{"compound": "KMgPO4", "space_group": "P21", "method": "DFT-r2SCAN", "computed min. direct gap [eV]": 5.43}